DFT results

formula	space group	functional	theoretical minimum direct band gap [eV]
cristobalite-type BAsO₄	-	DFT-HSE06	7.26
Hg₂AsCl₂	No. 12	DFT-r2SCAN	1.97
AlB₄O₆N	No. 186	DFT-HSE06	9.74
Cd2PI	I-42d	DFT-HSE06	2.02
MgTiN2	R-3m	DFT-HSE06	2.57
HfSeS	No. 11	DFT-HSE06	1.61
Na2TiCl6	P-31m	DFT-HSE06	3.38
CuAlSiTe₄	No. 82	DFT-HSE06	2.09
TaSbO₅	No. 9	DFT-HSE06	4.14
Ce(TeO₃)₂	No. 14	DFT-HSE06	2.73
LaPdSbO₆	No. 149	DFT-HSE06	3.60
NbSBr	No. 119	DFT-r2SCAN	0.33